Computed values

Compound; Space group; Case; Theory; Hole eff. mass (directional harmonic avg.) [m_e]; E_strained − E_unstrained [meV per atom]; Mean in-plane stress σ_∥ (positive = tensile) [GPa]
monoclinic GeSiAs2O; No. 9; biaxial ε_∥ = -3.6%, (100) plane; PBEsol; 0.402; 9.241; -2.106